formula; space group; theory; result
Nd2Mn3Sb4S12; P-1; r²SCAN; "density of states effective mass for electrons 0.89 m_0; effective density of states in the conduction band at 300 K 2.1e+19 cm^-3; energy difference from the first conduction band to the next with the same spin 0.01 eV; hole mass 2.5 m_0; DOS effective mass m*_DOS (holes) 3.2 m_0; effective density of states in the valence band at 300 K 1.4e+20 cm^-3"
Rb3NdAc2Te6; C2/m; r²SCAN+rVV10; "density of states effective mass for electrons 1.2 m_0; effective density of states in the conduction band at 300 K 3.3e+19 cm^-3; energy of the next conduction band above the lowest one 0.24 eV; hole mass 0.78 m_0; DOS effective mass m*_DOS (holes) 1.4 m_0; effective density of states in the valence band at 300 K 4.1e+19 cm^-3"
CdScPuO6; P-31c; r²SCAN; "density of states effective mass for electrons 1.7 m_0; effective density of states in the conduction band at 300 K 5.7e+19 cm^-3; energy difference from the first conduction band to the next with the same spin 0.04 eV; energy separation to the opposite-spin conduction band minimum 0.21 eV; hole mass 2.6 m_0; DOS effective mass m*_DOS (holes) 4.9 m_0"
Cs5CuO2Se; P4/mmm; r²SCAN+rVV10; "density of states effective mass for electrons 0.72 m_0; effective density of states in the conduction band at 300 K 1.5e+19 cm^-3; energy of the next conduction band above the lowest one 1.11 eV; hole mass 2.8 m_0; DOS effective mass m*_DOS (holes) 9.5 m_0; effective density of states in the valence band at 300 K 7.3e+20 cm^-3"
AsN4S4F5; P21/m; r²SCAN+rVV10; "density of states effective mass for electrons 2.5 m_0; effective density of states in the conduction band at 300 K 9.7e+19 cm^-3; energy of the next conduction band above the lowest one 0.07 eV; hole mass 3.1 m_0; DOS effective mass m*_DOS (holes) 3.9 m_0; effective density of states in the valence band at 300 K 1.9e+20 cm^-3"
LiCaPuF8; C2; r²SCAN; "density of states effective mass for electrons 15 m_0; effective density of states in the conduction band at 300 K 1.5e+21 cm^-3; energy difference from the first conduction band to the next with the same spin 0.22 eV; energy separation to the opposite-spin conduction band minimum 0.89 eV; hole mass 23 m_0; DOS effective mass m*_DOS (holes) 12 m_0"
wurtz-kesterite Ag2FeSiS4; -; r²SCAN; "density of states effective mass for electrons 5.0 m_0; effective density of states in the conduction band at 300 K 2.8e+20 cm^-3; energy difference from the first conduction band to the next with the same spin 0.02 eV; hole mass 7.5 m_0; DOS effective mass m*_DOS (holes) 6.9 m_0; effective density of states in the valence band at 300 K 4.6e+20 cm^-3"
In2F3; C2/m; r²SCAN; "density of states effective mass for electrons 0.67 m_0; effective density of states in the conduction band at 300 K 1.4e+19 cm^-3; energy of the next conduction band above the lowest one 2.01 eV; hole mass 0.87 m_0; DOS effective mass m*_DOS (holes) 1.3 m_0; effective density of states in the valence band at 300 K 3.9e+19 cm^-3"
Cs4P2Se6·4H2O; Pnnm; r²SCAN; "density of states effective mass for electrons 1.2 m_0; effective density of states in the conduction band at 300 K 3.4e+19 cm^-3; energy of the next conduction band above the lowest one 0.00 eV; hole mass 1.8 m_0; DOS effective mass m*_DOS (holes) 2.3 m_0; effective density of states in the valence band at 300 K 8.6e+19 cm^-3"
Ag2AlF5; Cmcm; r²SCAN; "density of states effective mass for electrons 0.66 m_0; effective density of states in the conduction band at 300 K 1.4e+19 cm^-3; energy of the next conduction band above the lowest one 0.80 eV; hole mass 4.4 m_0; DOS effective mass m*_DOS (holes) 12 m_0; effective density of states in the valence band at 300 K 1e+21 cm^-3"
FrHoCdSe3; Cmcm; r²SCAN+rVV10; "density of states effective mass for electrons 0.25 m_0; effective density of states in the conduction band at 300 K 3.2e+18 cm^-3; energy of the next conduction band above the lowest one 0.24 eV; hole mass 0.79 m_0; DOS effective mass m*_DOS (holes) 1.2 m_0; effective density of states in the valence band at 300 K 3.4e+19 cm^-3"
PdIn10S10; Pbam; r²SCAN+rVV10; "density of states effective mass for electrons 0.19 m_0; effective density of states in the conduction band at 300 K 2.1e+18 cm^-3; energy of the next conduction band above the lowest one 0.70 eV; hole mass 1.6 m_0; DOS effective mass m*_DOS (holes) 2.1 m_0; effective density of states in the valence band at 300 K 7.4e+19 cm^-3"
Ti4O7; P1; r²SCAN+U; "density of states effective mass for electrons 5.7 m_0; effective density of states in the conduction band at 300 K 3.4e+20 cm^-3; energy difference from the first conduction band to the next with the same spin 0.04 eV; hole mass 27 m_0; DOS effective mass m*_DOS (holes) 14 m_0; effective density of states in the valence band at 300 K 1.3e+21 cm^-3"
NaInOS; Pmc21; r²SCAN; "density of states effective mass for electrons 0.31 m_0; effective density of states in the conduction band at 300 K 4.4e+18 cm^-3; energy of the next conduction band above the lowest one 2.10 eV; hole mass 2.0 m_0; DOS effective mass m*_DOS (holes) 3.6 m_0; effective density of states in the valence band at 300 K 1.7e+20 cm^-3"
Ca2NiAsO6; P2_1/m; r²SCAN+U; "density of states effective mass for electrons 5.4 m_0; effective density of states in the conduction band at 300 K 3.2e+20 cm^-3; energy difference from the first conduction band to the next with the same spin 1.01 eV; hole mass 5.6 m_0; DOS effective mass m*_DOS (holes) 9.1 m_0; effective density of states in the valence band at 300 K 6.8e+20 cm^-3"
Mg14MnCrO16; Pmmm; r²SCAN+U; "density of states effective mass for electrons 4.4 m_0; effective density of states in the conduction band at 300 K 2.3e+20 cm^-3; energy difference from the first conduction band to the next with the same spin 0.40 eV; hole mass 8.5 m_0; DOS effective mass m*_DOS (holes) 7.1 m_0; effective density of states in the valence band at 300 K 4.7e+20 cm^-3"
GdCrPoO6; P-31c; r²SCAN; "density of states effective mass for electrons 5.3 m_0; effective density of states in the conduction band at 300 K 3.1e+20 cm^-3; energy difference from the first conduction band to the next with the same spin 0.00 eV; hole mass 3.1 m_0; DOS effective mass m*_DOS (holes) 5.3 m_0; effective density of states in the valence band at 300 K 3.1e+20 cm^-3"
Bi3In4S10; P-1; r²SCAN; "density of states effective mass for electrons 0.46 m_0; effective density of states in the conduction band at 300 K 7.9e+18 cm^-3; energy of the next conduction band above the lowest one 0.01 eV; hole mass 1.9 m_0; DOS effective mass m*_DOS (holes) 1.8 m_0; effective density of states in the valence band at 300 K 6e+19 cm^-3"
C12H8CoN4; C2/c; r²SCAN+rVV10; "density of states effective mass for electrons 9.1 m_0; effective density of states in the conduction band at 300 K 6.8e+20 cm^-3; energy difference from the first conduction band to the next with the same spin 0.14 eV; hole mass 2.4 m_0; DOS effective mass m*_DOS (holes) 4.0 m_0; effective density of states in the valence band at 300 K 2e+20 cm^-3"
C13H9CoN5O5; C2/c; r²SCAN+rVV10; "density of states effective mass for electrons 7.2 m_0; effective density of states in the conduction band at 300 K 4.9e+20 cm^-3; energy difference from the first conduction band to the next with the same spin 0.00 eV; energy separation to the opposite-spin conduction band minimum 0.52 eV; hole mass 44 m_0; DOS effective mass m*_DOS (holes) 10 m_0"
Pb3CrO6; Cmc2_1; r²SCAN+rVV10; "density of states effective mass for electrons 2.8 m_0; effective density of states in the conduction band at 300 K 1.2e+20 cm^-3; energy of the next conduction band above the lowest one 0.02 eV; hole mass 6.2 m_0; DOS effective mass m*_DOS (holes) 8.4 m_0; effective density of states in the valence band at 300 K 6.1e+20 cm^-3"
Ca7NbSi2N9; P2_1/m; r²SCAN; "density of states effective mass for electrons 0.93 m_0; effective density of states in the conduction band at 300 K 2.2e+19 cm^-3; energy of the next conduction band above the lowest one 0.44 eV; hole mass 1.3 m_0; DOS effective mass m*_DOS (holes) 2.8 m_0; effective density of states in the valence band at 300 K 1.2e+20 cm^-3"
SrMnS2; P21/c; r²SCAN; "density of states effective mass for electrons 1.0 m_0; effective density of states in the conduction band at 300 K 2.6e+19 cm^-3; energy difference from the first conduction band to the next with the same spin 0.16 eV; hole mass 2.1 m_0; DOS effective mass m*_DOS (holes) 3.5 m_0; effective density of states in the valence band at 300 K 1.6e+20 cm^-3"
LaMoO4; Cmcm; r²SCAN+U; "density of states effective mass for electrons 5.1 m_0; effective density of states in the conduction band at 300 K 2.9e+20 cm^-3; energy difference from the first conduction band to the next with the same spin 0.00 eV; hole mass 3.3 m_0; DOS effective mass m*_DOS (holes) 4.4 m_0; effective density of states in the valence band at 300 K 2.3e+20 cm^-3"
Ca4UN4; C2/m; r²SCAN; "density of states effective mass for electrons 2.4 m_0; effective density of states in the conduction band at 300 K 9.4e+19 cm^-3; energy difference from the first conduction band to the next with the same spin 0.28 eV; DOS effective mass m*_DOS (holes) 16 m_0; effective density of states in the valence band at 300 K 1.6e+21 cm^-3; energy separation to the next valence band of the same spin 0.11 eV"
CsRbRe2O8; R-3m; r²SCAN; "density of states effective mass for electrons 10 m_0; effective density of states in the conduction band at 300 K 8.3e+20 cm^-3; energy of the next conduction band above the lowest one 0.00 eV; hole mass 6.3 m_0; DOS effective mass m*_DOS (holes) 12 m_0; effective density of states in the valence band at 300 K 1e+21 cm^-3"
NaBaLaH6; P3; r²SCAN; "density of states effective mass for electrons 1.6 m_0; effective density of states in the conduction band at 300 K 5.1e+19 cm^-3; energy of the next conduction band above the lowest one 0.69 eV; hole mass 2.2 m_0; DOS effective mass m*_DOS (holes) 11 m_0; effective density of states in the valence band at 300 K 8.9e+20 cm^-3"
ordered Rb0.5Na0.5BBr4; R-3; r²SCAN+rVV10; "density of states effective mass for electrons 3.6 m_0; effective density of states in the conduction band at 300 K 1.7e+20 cm^-3; energy of the next conduction band above the lowest one 0.00 eV; hole mass 5.5 m_0; DOS effective mass m*_DOS (holes) 14 m_0; effective density of states in the valence band at 300 K 1.3e+21 cm^-3"
SrEr2O4; Pnma; r²SCAN; "density of states effective mass for electrons 0.78 m_0; effective density of states in the conduction band at 300 K 1.7e+19 cm^-3; energy of the next conduction band above the lowest one 0.40 eV; hole mass 2.6 m_0; DOS effective mass m*_DOS (holes) 2.6 m_0; effective density of states in the valence band at 300 K 1.1e+20 cm^-3"
Na3Pb2NpS6; C2/m; r²SCAN; "density of states effective mass for electrons 5.6 m_0; effective density of states in the conduction band at 300 K 3.3e+20 cm^-3; energy difference from the first conduction band to the next with the same spin 0.03 eV; hole mass 1.7 m_0; DOS effective mass m*_DOS (holes) 3.1 m_0; effective density of states in the valence band at 300 K 1.4e+20 cm^-3"
Na3Sc3PuS8; R-3m; r²SCAN; "density of states effective mass for electrons 8.6 m_0; effective density of states in the conduction band at 300 K 6.3e+20 cm^-3; energy difference from the first conduction band to the next with the same spin 0.07 eV; energy separation to the opposite-spin conduction band minimum 1.06 eV; hole mass 1.8 m_0; DOS effective mass m*_DOS (holes) 1.4 m_0"
Ba2AlTaS6; R-3m; r²SCAN; "density of states effective mass for electrons 0.45 m_0; effective density of states in the conduction band at 300 K 7.6e+18 cm^-3; energy of the next conduction band above the lowest one 0.41 eV; hole mass 0.68 m_0; DOS effective mass m*_DOS (holes) 0.69 m_0; effective density of states in the valence band at 300 K 1.4e+19 cm^-3"